Simulation summary

non-crystalline SiO2 with 4.1 surface OH groups per square nanometer, reaction O-H* + TiI4 → O-TiI3* + HI at a full inhibitor layer of (dimethylamino)trimethylsilane (bound by SiMe3(NMe2) + H* → SiC3H9* + C2H7N; 2.8 per nm²), 1.45 nm² cell | r²SCAN+rVV10 (remark: one patch of a glass that a learned potential made; the slab has a lower form) | reacting H–I bond distance at the saddle point: 1.93 Å | reacting Ti–O bond distance at the saddle point: 1.99 Å | reacting O–H bond distance at the saddle point: 1.12 Å | reacting Ti–I bond distance at the saddle point: 3.75 Å